{"compound": "bare W(110)", "system": "surface W atom (bonded to 10 W, and to C of the adsorbate; level with the adsorbate-free surface's top heavy atom; one of 3 alike) beside the adsorbed product of the step AlMe* → Al* + Me* (earlier: AlMe3 monomer dissociates at its bond to Me, then the fragment gives Me to the face), coverage 0.88 per nm²", "method": "r2SCAN ΔSCF on r2SCAN+rVV10 geometries", "remark": "its lab check passed, but had no case like this; the product may have lower forms", "EB(W 4f7/2) (EF = 0, calibrated to one experimental line) [eV]": 31.20, "W 4f7/2 chemical shift referenced to the substrate's own W 4f7/2 line [eV]": -0.20, "initial-state term of ΔEB(W 4f7/2) relative to the substrate line [eV]": -0.09, "final-state relaxation term in BE(W 4f7/2) − BE(substrate W 4f7/2) [eV]": -0.11}
{"compound": "bare CoSi2(111), ending in a Si-Co-Si trilayer", "system": "W atom (bonded to O and 4 Cl, and to Si and Co of the surface) of intact adsorbed WOCl4, coverage 0.91 per nm²", "method": "RPBE ΔSCF on r2SCAN+rVV10 geometries", "remark": "its lab check passed, but had no case like this; partly dissociated, with a bond stretched by over 18%; its calibration, in a metal, may not carry over; at best metastable, as a reacted form is lower; less sure for a transition metal in a compound", "EB(W 4f7/2) (EF = 0, calibrated to one experimental line) [eV]": 32.32}
{"compound": "hydroxylated MgO(111), with 13.1 bridging OH per nm²", "system": "W atom (in F5W; bonded to 5 F, and to O of the surface) of reacted WF6 (split into F5OW (with O from the slab, with no bond to the surface) and F (on Mg)), coverage 1.09 per nm²", "method": "PBEsol ΔSCF on r2SCAN+rVV10 geometries", "remark": "its lab check passed, but had no case like this; its calibration, in a metal, may not carry over; other products may be lower; less sure, as electrons probably drifted into a level that the hole pulls down; less sure for a transition metal in a compound", "binding energy Eb of the tungsten 4f7/2 level with respect to the vacuum level of the surface without adsorbates (calibrated to one measured line) [eV]": 39.35}
{"compound": "bare Co(0001)", "system": "W atom (in Cl4W; bonded to 4 Cl, and to 4 Co of the surface) of the adsorbed product of the step WCl5 → WCl4* + Cl*, coverage 1.19 per nm²", "method": "RPBE ΔSCF on r2SCAN+rVV10 geometries", "remark": "its lab check passed, but had no case like this; the program warned about the relaxation's electronic state; its calibration, in a metal, may not carry over; the product may have lower forms; about the mean of a spin-split line; less sure for a transition metal in a compound", "EB(W 4f7/2) (EF = 0, calibrated to one experimental line) [eV]": 32.30}
{"compound": "metal–insulator–metal stack of o-Hf0.5Zr0.5O2 and two W(001) contacts, enriched in oxygen by 6.0 atoms per nm²", "system": "W atom (bonded to 1 H at 1.86 Å and 10 W at 2.69 to 3.28 Å; bonded to the added H; 3.1 Å into the electrode from the electrode's outer plane that the polarization points towards) at interstitial H (3.1 Å into the electrode from the electrode's outer plane that the polarization points away from) in a stack", "method": "PBEsol ΔSCF on r2SCAN geometries", "remark": "atoms' shifts narrowly missed their lab check; one small model of the interface; the stack has a lower, rebuilt form", "W 4f7/2 core-electron binding energy (CEBE) from the Fermi level, with one-line calibration to experiment [eV]": 31.15, "W 4f core-electron binding energy (CEBE) minus its mean inside the electrode without the defect [eV]": 0.10, "initial-state contribution to the W 4f core-level shift relative to the mean line position inside the electrode without the defect [eV]": 0.11, "final-state contribution to the W 4f core-level shift relative to the mean line inside the electrode without the defect [eV]": -0.01}
{"compound": "W(110)–amorphous HfO2–W(110) junction with O added at an areal density of 6.2 nm⁻²", "system": "W atom (bonded to 3 O at 2.06 to 2.26 Å and 5 W at 2.69 to 3.20 Å; bonded to the added O; in the electrode's outer plane) at interstitial O (1.4 Å outside the electrode's outer plane) in a stack", "method": "PBEsol ΔSCF on r2SCAN geometries", "remark": "atoms' shifts narrowly missed their lab check; one small model of the interface; the stack has a lower, rebuilt form", "W 4f7/2 core-electron binding energy (CEBE) from the Fermi level, with one-line calibration to experiment [eV]": 31.74, "W 4f core-electron binding energy (CEBE) minus its mean inside the electrode without the defect [eV]": 0.61, "initial-state contribution to the W 4f core-level shift relative to the mean line position inside the electrode without the defect [eV]": 0.72, "final-state contribution to the W 4f core-level shift relative to the mean line inside the electrode without the defect [eV]": -0.11}
{"compound": "hydroxylated wurtzite ZnO(10-10), with 3.0 terminal OH, 3.0 bridging OH and 3.0 H2O per nm²", "system": "W atom (in F5W; bonded to 5 F, and to O of the surface) of the adsorbed product of the step O-H* + WF6 → O-WF5* + HF, coverage 0.75 per nm²", "method": "r2SCAN ΔSCF on r2SCAN+rVV10 geometries", "remark": "its lab check passed, but had no case like this; its calibration, in a metal, may not carry over; the product may have lower forms; less sure, as electrons probably drifted into a level that the hole pulls down; functionals disagree widely; less sure for a transition metal in a compound", "binding energy Eb of the tungsten 4f7/2 level with respect to the vacuum level of the surface without adsorbates (calibrated to one measured line) [eV]": 42.14}
{"compound": "bare α-Al2O3(0001)", "system": "W atom (in F4W; bonded to 4 F, and to 3 O of the surface) of the adsorbed product of the step WF5* → WF4* + F* (earlier: WF6 dissociates at its bond to F), coverage 0.73 per nm²", "method": "PBEsol ΔSCF on r2SCAN+rVV10 geometries", "remark": "its lab check passed, but had no case like this; its calibration, in a metal, may not carry over; the product may have lower forms; less sure, as electrons probably drifted into a level that the hole pulls down; functionals disagree widely; less sure for a transition metal in a compound", "binding energy Eb of the tungsten 4f7/2 level with respect to the vacuum level of the surface without adsorbates (calibrated to one measured line) [eV]": 41.55}
{"compound": "bare Ir(111)", "system": "W atom (in Cl4W; bonded to 4 Cl, and to 2 Ir of the surface) of the adsorbed product of the step WCl5 → WCl4* + Cl*, coverage 0.98 per nm²", "method": "r2SCAN ΔSCF on r2SCAN+rVV10 geometries", "remark": "its lab check passed, but had no case like this; its calibration, in a metal, may not carry over; the product may have lower forms; about the mean of a spin-split line; less sure for a transition metal in a compound", "EB(W 4f7/2) (EF = 0, calibrated to one experimental line) [eV]": 32.44}